Calculated properties

According to rev-vdW-DF2, the elementary step SiH(CH3)3(ad) → Si(CH3)3(ad) + H(ad) on acac-modified Ir(111) (ligand density 3.1 nm⁻²) (1.61 nm² cell, acac: acetylacetonate) (remark: the layer has a lower arrangement that the search missed; the barrier may be too high, as the path starts above the reactants' lowest state; the layer rearranges into a higher form than its reference, and a lower one may exist; the search may have missed a lower arrangement of the layer) has a stretched Si-H bond length in the TS geometry (bond breaking) of 1.70 angstrom, a magnitude of the TS imaginary frequency with the slab atoms held fixed of 85 cm⁻¹, a net QTAIM charge on the adsorbate in the transition state of 0.19 e and a ΔZPE‡ (forward) of 0.03 eV.
According to rev-vdW-DF2, the reaction SiH4* → SiH3* + H* on Si-terminated tetragonal WSi2(112) precovered with 4.8 CH3 per nm² (1.24 nm² cell) (remark: the saddle is mainly another motion than the bond's breaking) has a stretched Si-H bond length in the TS geometry (bond breaking) of 1.55 angstrom, a magnitude of the TS imaginary frequency with the slab atoms held fixed of 104 cm⁻¹, a net QTAIM charge on the adsorbate in the transition state of -0.02 e and a ΔZPE‡ (forward) of 0.01 eV.
At the rev-vdW-DF2 level, the SiH2Cl2* → SiHCl2* + H* step on Si-terminated Mo3Si(110) at a PF3 precoverage of 3.7 nm⁻² (in-plane cell area 1.35 nm²) (remark: the layer rearranges into a higher form than its reference, and a lower one may exist) shows a stretched Si-H bond length in the TS geometry (bond breaking) of 2.21 angstrom, a magnitude of the TS imaginary frequency with the slab atoms held fixed of 535 cm⁻¹, a net QTAIM charge on the adsorbate in the transition state of -0.49 e and a ΔZPE‡ (forward) of -0.06 eV.
At the rev-vdW-DF2 level, the reaction Si2H6* + Cl* → SiH3SiH2* + HCl* on Ru/Si-terminated CsCl-type RuSi(110) precovered with 7.2 Cl per nm² (in-plane cell area 0.97 nm²) (remark: the barrier may be far too high, as the path may not begin at the reactant's lowest pose; the layer rearranges into a higher form than its reference, and a lower one may exist) shows a stretched Si-H bond length in the TS geometry (bond breaking) of 2.20 angstrom, a hydrogen-chlorine distance in the activated complex (bond being formed) of 1.55 angstrom, a magnitude of the TS imaginary frequency with the slab atoms held fixed of 656 cm⁻¹, a net QTAIM charge on the adsorbate in the transition state of 0.12 e and a ΔZPE‡ (forward) of -0.06 eV.
At the rev-vdW-DF2 level, SiHCl3* dissociation to SiCl3* and H* on the Ni/Si-terminated NiSi(111) surface at a preadsorbed PF3 coverage of 2.6 nm⁻² (in-plane cell area 1.16 nm²) shows a stretched Si-H bond length in the TS geometry (bond breaking) of 1.59 angstrom, a magnitude of the TS imaginary frequency with the slab atoms held fixed of 230 cm⁻¹, a net QTAIM charge on the adsorbate in the transition state of -0.21 e and a ΔZPE‡ (forward) of -0.08 eV.
According to rev-vdW-DF2, *SiH4 → *SiH3 + *H on Mo(321) predosed with silicon to 5.4 atoms nm⁻² (in-plane cell area 1.11 nm²) has a stretched Si-H bond length in the TS geometry (bond breaking) of 1.87 angstrom, a magnitude of the TS imaginary frequency with the slab atoms held fixed of 159 cm⁻¹, a net QTAIM charge on the adsorbate in the transition state of -0.44 e and a ΔZPE‡ (forward) of -0.03 eV.
At the rev-vdW-DF2 level, SiH3N(CH3)2(ads) → SiH2N(CH3)2(ads) + H(ads) on NiSi2(111) (Si termination, Si precoverage 15.6 nm⁻²) (in-plane cell area 1.15 nm²) (remark: the surface itself rearranges; the layer rearranges into a lower form than its reference; a lower path, on which other bonds change too, may exist) shows a stretched Si-H bond length in the TS geometry (bond breaking) of 1.89 angstrom, a magnitude of the TS imaginary frequency with the slab atoms held fixed of 489 cm⁻¹, a net QTAIM charge on the adsorbate in the transition state of -0.83 e and a ΔZPE‡ (forward) of -0.14 eV.